Ca2As2O7 (space group Imma) by DFT (r2SCAN) => density ρ 4.75 g/cc, signed distance to the hull of all other phases (positive above) 115 meV atom⁻¹, cohesive energy 4.87 eV/atom
Si6B7P7H36 (space group R3m) by DFT (r2SCAN) => ΔEf -0.1 eV/atom
Ti5Ge2 (space group Pnma), no spin by r2SCAN+rVV10 => ΔEf -0.5 eV/atom
VN (space group P63/mmc), double counting: fixed, bands: pbesol, kelvin: 600 by PBEsol+DMFT at 600 K with a fixed double counting => magnetic-ion character at the poorer band edge in DMFT, set to 0 if gapless or if a wide band determines the gap 0.00 %
double perovskite IrNiLa2O6 by r2SCAN+U => largest local moment 1.66 Bohr magnetons, volume magnetization μ0M 0.09 T, energy gain of the FM state over the most stable alternative spin configuration -8 meV per magnetic atom
K2CoO3 (space group Cmce) by hybrid DFT (HSE06) => theoretical smallest direct gap 3.12 eV
Os2MgO6 (space group P321) by hybrid DFT (HSE06) => ΔEf -1.3 eV/atom
Nb6BaK5O18 (space group Immm), (141) surface by DFT (r2SCAN) => γ_surf 1.1 J m-2
TiP-type HfAs (space group P63/mmc), no spin by r2SCAN+rVV10 => theoretical energy band gap 0.0 eV
SmScS2 (space group R-3m), (10-14) surface by DFT (r2SCAN) => work function 2.5 eV
Ru3Tc (space group Pmma), (101) surface by DFT (r2SCAN) => γ_surf 3.2 J m-2
BiY4O4I (space group Cmmm), (100) surface by DFT (r2SCAN) => γ_surf 0.7 J m-2